First-principles data

WC predicts that Ti3AlN4 in Pm-3m has a N(E) within ~0.2 eV of EF of 0.367 states/eV per atom.